C13H14Cl2CoN2 (space group Imm2, orthorhombic) by r2SCAN+rVV10 -> mean Bader charge (N) -1.21 e, mean Bader charge (H) 0.16 e, mean Bader charge (Co) 1.17 e, mean Bader charge (C) 0.03 e, mean Bader charge (Cl) -0.69 e